Computed values

## Cs2FI in R-3m, at 4.5 GPa
DFT-PBE results
static dielectric constant: 6.1

## GeSi5C5Sn in R3
DFT-PBE results
static dielectric constant: 12.8

## Li8GeO6 in R-3
DFT-PBEsol results
static dielectric constant: 11.0

## ZrSn₃S₈ in R3̄m
DFT (r2SCAN) results
remark: doubtful
static dielectric constant: 24.4

## 1T-HfS₂ in P3̄m1, biaxially strained by -3.6% in the (0001) plane, cell otherwise fixed
PBE+D3(BJ) results
static dielectric constant: 34.1
lab value: unstrained HfS2 (CdI2 type, P-3m1): static permittivity = 23.1 (in the basal plane, 298 K, from oscillator fit to reflectance, infrared reflectance)

## Hf₃N₄ in I4̄3d
DFT-PBEsol results
static dielectric constant: 14.6
lab value: Hf3N4 (amorphous): static permittivity = 30 (film, grown by atomic layer deposition)

## Mg₄SnSiO₈ in F4̄3m
DFT-PBEsol results
static dielectric constant: 9.8

## Sc₂InN₃ in P3̄m1, (0001) plane strained biaxially by +1%
r2SCAN+D3(BJ) results
static dielectric constant: 42.4

## SnSi₃C₄ in P4̄3m, -2.4% uniaxial strain parallel to [111]
DFT (LDA) results
static dielectric constant: 11.4

## 2H-AlP, (0001) plane strained biaxially by +1%
revPBE+D3(BJ) results
static dielectric constant: 10.2
lab value: unstrained AlP (zincblende, F-43m): static permittivity = 9.8

## rutile ZnF₂
DFT (r2SCAN) results
static dielectric constant: 7.5

## β-Si₃N₄ in P6₃/m, (0001) plane strained biaxially by +1.6%
DFT-PBEsol results
static dielectric constant: 8.3
lab value: unstrained Si3N4 (P63/m): static permittivity = 7.9 (ceramic, hot-pressed, at 10 GHz)

## zinc-blende AlAs in F4̄3m, pressure: 2 GPa
DFT (LDA) results
static dielectric constant: 11.3
lab value: AlAs (zincblende, F-43m) at ambient pressure: static permittivity = 10 (low frequency)

## Al₄PAs₂Sb in Pmm2, (001) plane strained biaxially by +1%
DFT-PBEsol results
remark: doubtful
static dielectric constant: 12.2

## layered hexagonal AlN
PBE+D3 results
static dielectric constant: 26.2
lab value: AlN (P63mc): static permittivity = 8.9

## anti-CdCl2-type Cs₂O, (0001) plane strained biaxially by -2.4%
DFT-PBEsol results
remark: doubtful
static dielectric constant: 11.4

## Ba₂HfPbO₆ in I4/m
DFT-PBEsol results
static dielectric constant: 30.5

## Al₃P₂As in Imm2
r2SCAN+D3(BJ)-ATM results
static dielectric constant: 9.7

## InGaAl₂N₄ in P3m1
DFT-PBE results
remark: doubtful
static dielectric constant: 10.5

## Na₂O in Fm3̄m, +2.4% uniaxial strain parallel to [111]
DFT (r2SCAN) results
static dielectric constant: 6.7
lab value: unstrained Na2O (Fm-3m): static permittivity = 15 (at 450 MHz)

## Ge3SiO8 in R-3, -1.2% biaxial strain in the (0001) plane
DFT-PBEsol results
static dielectric constant: 18.8

## K₂BrI in P4/mmm, sheared by +4.5% between the [100] and [001] axes
DFT-PBE results
static dielectric constant: 12.9

## rock-salt AgCl in Fm-3m, +2% biaxial strain in the (001) plane
DFT (LDA) results
static dielectric constant: 13.0
lab value: unstrained AgCl (Fm-3m): static permittivity = 11.1

## Rb2AgInF6 in Fm-3m
DFT-PBEsol results
static dielectric constant: 17.3

## Ge₃N₄ in I4̄3d
DFT-PBEsol results
static dielectric constant: 12.3
lab value: Ge3N4 (phase not stated): static permittivity = 6.5 (film)

## LaLuO3 in P3m1
DFT-PBEsol results
static dielectric constant: 21.1
lab value: LaLuO3 (perovskite, Pnma): static permittivity = 22 (single crystal)

## NaLaTe₂ in R3̄m
DFT-PBEsol results
static dielectric constant: 15.3

## Ga₂AlPAs₂ in Imm2, (001) plane strained biaxially by -1%
DFT-PBE results
remark: doubtful
static dielectric constant: 13.5

## BaLiTeF in P4/nmm
DFT (LDA) results
static dielectric constant: 10.6

## WMoS₂Se₂ in P6̄m2, +2% uniaxial strain parallel to [11̄00]
PBE+D3(BJ) results
remark: doubtful
static dielectric constant: 13.4

## 3C-SiC in F4̄3m
DFT-PBEsol results
static dielectric constant: 10.4
lab value: static permittivity = 9.7 (3C, 298 K)

## KSrCO₃F in P6̄m2, +3% uniaxial strain parallel to [0001]
DFT (r2SCAN) results
static dielectric constant: 10.0